Simulation summary

At the WC level, InAu2Sb [Pm] (+1.5% uniaxial strain along [010], other dimensions held) shows a density of states within about 0.2 eV of the Fermi level of 0.408 states/eV per atom and a mean Fermi velocity of 8.941 10⁵ m/s.

According to PET-OMAD-S (machine-learned potential), Mg4Cu3In [P4/mmm] (remark: doubtful: it relaxed to a cell whose proportions differ from the given one's by over 8%; without LO-TO splitting) has a highest zone-center phonon of 293 cm-1.

At the DFT-LDA level, CsKPdCl4 [Pmmm] (-3% biaxial strain in the (001) plane) shows a calculated band gap of 1.4 eV.

At the GGA-PBEsol level, tetragonal CaIn2Te4 [I-4] shows an electron effective mass of 0.28 m_e.

At the r2SCAN+SOC level, monoclinic Ti5Te [C2/m] shows a density of states within about 0.2 eV of the Fermi level of 0.958 states/eV per atom.

According to MACE-MPA-0 (machine-learned potential), hexagonal RuPd5 [P-62m] (+3% [11-20] uniaxial strain, lateral dimensions fixed) has a lowest optical phonon at the zone centre (negative if imaginary) of 69.67 cm⁻¹.

At the GGA-PBEsol level, orthorhombic In2GaBSb3P [Pmm2] shows a Vickers hardness (empirical estimate) of 4.784 GPa, a longitudinal speed of sound in a polycrystal of 4.262 km/s, a transverse speed of sound in a polycrystal of 2.375 km/s and an elastic Debye temperature of 265.4 K.

According to GGA-PBEsol, tetragonal YTi2N3 [I4/mmm] (under 3 GPa pressure) (remark: without LO-TO splitting) has a highest zone-center phonon of 616 cm-1.

At the r²SCAN level, CdHg4Te5 [Imm2] shows a volume of 35 Å³/atom.

At the WC level, orthorhombic MgCd2O3 [Immm] (with the lattice vectors of MgZn2O3) shows a calculated band gap of 0.9 eV.

At the HSE level, tetragonal ordered Mg0.5Cd0.5PtIn [P-4m2] ((001)-plane biaxial strain: +2%, cell clamped out of plane) shows a density of states within about 0.2 eV of the Fermi level of 0.405 states/eV per atom and a mean in-plane stress, positive in tension of 3.481 GPa.

At the GGA-PBEsol level, monoclinic BeCd3SeTe3 [Cm] shows a volume of 29 Å³/atom.